Task: estimate the SCAN result for orthorhombic InGaNAs (Pmm2) (remark: doubtful: it includes the strain energy of another functional's geometry).
Answer: formation energy from the elements -0.05 eV atom⁻¹

Q: What does HSE03 give for a sheet of SnZnSe2 (two layers, turned 180°, Se over Se)?
A: The theoretical smallest direct gap is 1.164 eV.

Q: What does PBE+D3(BJ) give for a freestanding sheet of tungsten disulphide (WS<sub>2</sub>) (180°-twisted bilayer with S in the hollow position)?
A: The interlayer binding energy of the bilayer is 0.487 J/m^2.

Q: What does r2SCAN give for monoclinic Hf<sub>3</sub>Zr<sub>3</sub>C<sub>2</sub>N<sub>2</sub> (Pm) (superlattice, 1/1 stacking)?
A: The theoretical band gap is 0.00 eV.